Calculated properties

Formula, Space group, Case, Functional, Remark, Result
Cu13Ge2 (copper germanide), P-1, point defect O_i, DFT (r2SCAN), -, binding energy of one added O atom 0.18 eV; volume that one added O atom takes up 13.8 Å³; change of the cell's net moment with one O atom added 0.00 μB
danburite (CaSi2B2O8), -, point defect Cu_i, "the study of a defect (r²SCAN, against HSE06's band edges)", -, "defect's formation energy in mid-gap, under the growth that favours it 2.84 eV; mid-gap cost of interstitial Cu from its element 2.84 eV"
Nb-Au compound Nb4Au, Fmmm, (001) face, DFT (r2SCAN), -, work function 4.07 eV
Cu2ZnSiS4 (CZSiS), Pc, -, "HSE06 with spin-orbit coupling where it matters, at 300 K", -, density-of-states mass of the holes in HSE06 2.01 mₑ
ZnGa5O8, F-43m, -, DFT (r2SCAN), -, energy of formation -1.90 eV per atom
Ga4Al4SnSb6Te, F-43m, spin polarization neglected, r²SCAN+rVV10, -, energy of formation -0.20 eV per atom
luzonite-type InGa3P4, -, (310) face, DFT (r2SCAN), -, surface energy 1.00 J/m²
Sr32NbV7N32 (strontium niobium vanadium nitride), P1, -, hybrid DFT (HSE06), -, calculated band gap 0.58 eV
AcVO3, Imma, -, r²SCAN+U, -, energy of formation -3.26 eV per atom
In5As3Se3, Pmm2, (010) surface, r²SCAN+rVV10, -, surface energy 0.61 J/m²
La4WSi5O18, P1, -, DFT (r2SCAN), -, energy of formation -3.17 eV per atom
Rb-Au-Sn compound Rb3AuSn4, Pmmn, (120) face, DFT (r2SCAN), may be polar, surface energy 0.27 J/m²